r²SCAN+rVV10 predicts that LaTiP₂ (R-3m) has a density of states within about 0.2 eV of the Fermi level of 0.538 states/eV per atom and a mean Fermi velocity of 4.248 10⁵ m/s. r²SCAN predicts that CrNi₆As (P4/mmm) (lattice fixed to that of CrNi₆Sb) (remark: doubtful) has a density of states within about 0.2 eV of the Fermi level of 0.894 states/eV per atom and a spin polarisation near the Fermi level of 10.53 %. PBEsol predicts that Cr₄IrRhSi₂ (P-4m2) (remark: doubtful) has a density of states within about 0.2 eV of the Fermi level of 0.917 states/eV per atom, a spin polarisation near the Fermi level of 92.91 % and a largest spin moment on one atom of 1.764 μB. HSE06 gives Zr₄PbC₂Se (P-6m2) a density of states within about 0.2 eV of the Fermi level of 0.316 states/eV per atom. PBEsol gives CoPt₃Ni₄ (Imm2) (biaxially strained by +2% in the (100) plane, cell otherwise fixed) a density of states within about 0.2 eV of the Fermi level of 1.341 states/eV per atom, a spin polarisation near the Fermi level of -66.28 %, a largest spin moment on one atom of 1.950 μB, an energy relative to the unstrained cell of 15.57 meV/atom and a mean in-plane stress, positive in tension of 9.696 GPa. HSE06 predicts that Hf4C3S (Cmmm) has a density of states within about 0.2 eV of the Fermi level of 0.188 states/eV per atom. MS-PBEl gives Heusler MnCo2Si (Fm-3m) (-1% biaxial strain in the (111) plane) a density of states within about 0.2 eV of the Fermi level of 0.303 states/eV per atom, a mean Fermi velocity of 5.095 10⁵ m/s, a spin polarisation near the Fermi level of 100 % and a largest spin moment on one atom of 3.024 μB. Experiment gives unstrained MnCo2Si (Heusler, Fm-3m) an ordered moment of 3.57 μB (for Mn). HSE06 predicts that Mo₃Co₂NiSi₃ (P3m1) has a density of states within about 0.2 eV of the Fermi level of 0.434 states/eV per atom.